First-principles data

Q: What does r2SCAN give for F-43m AlP containing 3.8×10²⁰ cm⁻³ of Te_P defects (1.56% of P sites) (periodically repeated neutral dopants, lattice constants fixed at the undoped r2SCAN values) (remark: not checked against measurements)?
A: The Δ(E_F − E_CBM) on switching on spin-orbit coupling for the pristine host in the rigid-band approximation (RBA) at the same n-type carrier density is 0.000 eV.

Task: estimate the r2SCAN result for SiC (polytype 4H, P63mc) with 7.6×10²⁰ cm⁻³ of Bi impurities at 1.56% occupancy of the C sublattice (dopants neutral and periodically arranged, hexagonal-site dopant beside 4 Si, cell fixed at undoped r2SCAN, Wyckoff site symmetry 3m) (remark: not checked against measurements; another form is close in energy, and other methods may prefer it).
Answer: Δ(E_F − E_CBM) on switching on spin-orbit coupling for the pristine host in the rigid-band approximation (RBA) at the same n-type carrier density 0.000 eV